Calculated properties

## Mg₃K₆As₄S₁₆ [No. 220], temperature: 300
DFT (r2SCAN) results
κph ∥ c (300 K, BTE, r2SCAN): 0.89 W m-1 K-1

## Ta₈Ag₇NaO₂₄ [No. 146]
DFT (r2SCAN) results
mean atomic volume: 12 Å^3/atom

## Fe₂La₂Si₂N [No. 12]
DFT (r2SCAN) results
E_f: -0.8 eV/atom

## InAgSi₂Sb₄ [No. 121]
r2SCAN+rVV10 results
calculated density: 5.36 g cm⁻³
energy of cohesion: 3.18 eV/atom
Fermi-level density of states: 0.11 per eV per atom

## NbTa₂B₂ [No. 127], (111) facet
DFT (r2SCAN) results
surface formation energy: 3.3 J/m2

## CuTaSi [No. 129]
DFT (r2SCAN) results
mean atomic volume: 14 Å^3/atom

## BC [No. 225]
r2SCAN, from the Fermi surface results
average plasma frequency ωp: 13.56 eV

## SnZnRu₄Ta₂ [No. 123], element: Sn
harmonic phonons in HSE06 (as a correction to r2SCAN's) results
per-axis RMS thermal displacement of Sn atoms at 0 K from HSE06: 0.0295 angstrom
per-axis RMS thermal displacement of Sn atoms at 298 K from HSE06: 0.052 angstrom

## Sr₁₄Ge₁₁N₆ [No. 31]
r2SCAN+rVV10 results
incompressibility: 52 GPa

## ZnHgGeS₄ [No. 82]
DFT (r2SCAN) results
mean atomic volume: 23 Å^3/atom

## CsBaLaTe7 [Cmcm]
r2SCAN, for the best-conducting or the mean polarisation results
remark: above a zero of ε1 at 3.45 eV that is too damped to count
Epl of the lowest plasmon mode (best-conducting or average polarization): 10.98 eV

## AlSn₂Ge₂TaO₁₂ [No. 35]
DFT (r2SCAN) results
incompressibility: 229 GPa